Computed values

When K4Ge(P2S6)2 in C2/c (on the r2SCAN+rVV10 structure) is calculated with DD-r²SCANH with spin-orbit coupling, the calculated smallest direct gap is 4.07 eV.

When omeiite (OsAs2) in Pnnm (on the r2SCAN structure) is calculated with G₀W₀@HSE06, the calculated smallest direct gap is 1.39 eV.

We ran HSEsol on monoclinic Ag3VO4 and found that its calculated smallest direct gap is 2.46 eV.

When KTP-type TlTiO(PO4) is calculated with DFT-HSE06, the calculated smallest direct gap is 4.11 eV.

We ran PBE0 on tetragonal BaTiO3 (at the r2SCAN geometry) and found that its calculated smallest direct gap is 4.50 eV. Experimentally, it has a smallest direct gap of 3.05 eV (298 K, optical absorption).

When Bi2Ge3O9 in #176 is calculated with BEEF-vdW, the calculated smallest direct gap is 3.16 eV.

We ran r²SCAN0 on Th2Se5 in Pbcn (on the r2SCAN structure) and found that its calculated smallest direct gap is 2.08 eV.

We ran r²SCANh on BaZnF4 in #36 and found that its calculated smallest direct gap is 6.63 eV.

We ran rev-vdW-DF2 on alpha-As2Te3 in C2/m and found that its calculated smallest direct gap is 0.41 eV. In experiments on it, the band gap is 1.0 eV (298 K).

When tetragonal BaWO4 is calculated with HSE06, corrected for spin-orbit coupling, the calculated smallest direct gap is 6.42 eV.

When ZnAs in #61 (at the r2SCAN geometry) is calculated with G₀W₀@r²SCAN, plus r²SCAN's shift by spin-orbit coupling, the calculated smallest direct gap is 1.32 eV.

We ran PBE0 on Li(H2SeO3)(HSeO3) in #7 (at the r2SCAN geometry) and found that its calculated smallest direct gap is 6.72 eV. In experiments on it, the optical gap is 4.9 eV (single crystal, 293 K, optical absorption edge).